Computed values

Formula	Space group	Case	Method	Average lattice thermal conductivity at 300 K from the Boltzmann transport equation with a machine-learned potential [W/m·K]	Lattice contribution to the thermal conductivity at 300 K, maximum over all directions (Boltzmann transport, machine-learnt potential) [W/m·K]	Smallest eigenvalue of κ_lat (ML potential, phonon BTE, T = 300 K) [W/m·K]	max-to-min anisotropy ratio of the phonon thermal conductivity at 300 K from BTE calculations with a machine-learned force field	Mean lattice contribution to the thermal conductivity at 300 K with all elements monoisotopic (Boltzmann equation, machine-learnt potential) [W/m·K]	MLIP-BTE average phonon linewidth normalized by frequency at 300 K [%]
HgLa2S2Br4	P-1	temperature: 300	Boltzmann equation in PET-MAD, on a structure that the potential relaxed and DFT didn't	0.98	1.46	0.62	2.33	0.98	4.1
delafossite copper indium oxide	-	temperature: 300	Boltzmann equation in PET-MAD, on a structure that the potential relaxed and DFT didn't	18.05	24.88	14.63	1.70	18.43	1.4
anticotunnite sodium sulfide	-	temperature: 300	Boltzmann equation in PET-MAD (on a structure that the potential relaxed and DFT didn't)	1.40	1.50	1.30	1.15	1.40	6.1
ZnHgBa4As4	I222	temperature: 300	Boltzmann equation in PET-MAD, on a structure that the potential relaxed and DFT didn't	0.55	0.59	0.52	1.13	0.55	4.6
InKS2	R-3m	temperature: 300	Boltzmann equation in PET-MAD (on a structure that the potential relaxed and DFT didn't)	2.90	3.20	2.20	1.44	2.90	3.7
Hg2NaO2I	P6222	temperature: 300	Boltzmann equation in PET-MAD, on a structure that the potential relaxed and DFT didn't	1.88	2.32	1.02	2.28	1.89	4.2
Cu2TaRb5P4	P-1	temperature: 300	Boltzmann equation in PET-MAD, on a structure that the potential relaxed and DFT didn't	0.47	0.61	0.34	1.81	0.48	4.0
Cs2PdSb2	Cmcm	temperature: 300	Boltzmann equation in PET-MAD, on a structure that the potential relaxed and DFT didn't	0.42	0.49	0.34	1.47	0.42	4.5
Be2BO3F	R32	temperature: 300	Boltzmann equation in PET-MAD, on a structure that the potential relaxed and DFT didn't	16.48	17.60	15.92	1.11	16.60	1.2
AlAgC2O6	R-3	temperature: 300	Boltzmann equation in PET-MAD, on a structure that the potential relaxed and DFT didn't	4.66	5.89	2.20	2.68	4.69	1.8
RuSbAs	Pmn21	temperature: 300	Boltzmann equation in PET-OMAD, on a structure that the potential relaxed and DFT didn't	21.14	23.05	19.21	1.20	21.98	0.4
cubic perovskite cesium calcium fluoride	-	temperature: 300	Boltzmann equation in PET-MAD, on a structure that the potential relaxed and DFT didn't	3.24	3.24	3.24	1.00	3.26	4.0
ZrPtSe4	P-3m1	temperature: 300	Boltzmann equation in PET-MAD, on a structure that the potential relaxed and DFT didn't	17.25	25.53	0.69	37.23	17.73	1.1
Pd3Hg2O8	R-3m	temperature: 300	Boltzmann equation in PET-MAD, on a structure that the potential relaxed and DFT didn't	6.56	7.82	4.03	1.94	6.64	1.3
NaGaCr2O8	C2/m	temperature: 300	Boltzmann equation in PET-OMat, on a structure that the potential relaxed and DFT didn't	1.64	2.77	0.74	3.75	1.65	5.4
MgPo (magnesium polonide)	F-43m	temperature: 300	Boltzmann equation in PET-MAD (on a structure that the potential relaxed and DFT didn't)	13.40	13.40	13.4	1.00	13.40	1.3
La2TeF4	R-3m	temperature: 300	Boltzmann equation in PET-MAD, on a structure that the potential relaxed and DFT didn't	2.79	2.99	2.40	1.25	2.81	3.5
RuTaSb	F-43m	temperature: 300	Boltzmann equation in PET-OMAD, on a structure that the potential relaxed and DFT didn't	16.61	16.61	16.61	1.00	16.78	0.6
LaBiZrO6	P312	temperature: 300	Boltzmann equation in PET-MAD (on a structure that the potential relaxed and DFT didn't)	5.30	5.70	4.50	1.26	5.40	1.8
In2AgS3Cl	Imm2	temperature: 300	Boltzmann equation in PET-MAD, on a structure that the potential relaxed and DFT didn't	0.68	0.74	0.60	1.23	0.68	7.7
BaBiO2Cl	Cmcm	temperature: 300	Boltzmann equation in PET-MAD, on a structure that the potential relaxed and DFT didn't	3.39	5.83	1.09	5.34	3.41	2.9
LaZnAsO	P4/nmm	temperature: 300	Boltzmann equation in PET-MAD (on a structure that the potential relaxed and DFT didn't)	6.20	8.10	2.40	3.32	6.20	2.1
Cu2CoRhO4	R-3m	temperature: 300	Boltzmann equation in PET-MAD, on a structure that the potential relaxed and DFT didn't	57.51	60.29	51.96	1.16	59.29	1.2
Rh2S3 (rhodium(III) sulfide)	R-3c	temperature: 300	Boltzmann equation in PET-MAD, on a structure that the potential relaxed and DFT didn't	22.65	23.22	21.52	1.08	22.78	0.5